WCuO3 [No. 12], spin polarization neglected by DFT-r2SCAN => mean atomic volume 13.4 Å^3/atom
Ag2MgO2 [P-1] by DFT-r2SCAN => mean atomic volume 14.0 Å^3/atom
Ga3InN4 [No. 8] by DFT-r2SCAN => mean atomic volume 12.3 Å^3/atom
Hf2Fe2BeSiH2 [C2/m] by DFT-PBEsol => mean atomic volume 10.6 Å^3/atom
CdRhYSi [No. 62], spin polarization neglected by DFT-r2SCAN => mean atomic volume 18.8 Å^3/atom
VMg3O4 [No. 65] by DFT-r2SCAN => mean atomic volume 9.5 Å^3/atom
Sn2NiTe3 [No. 8] by r2SCAN+rVV10 => mean atomic volume 28.2 Å^3/atom
MoZn3O6 [No. 62] by DFT-r2SCAN => mean atomic volume 12.1 Å^3/atom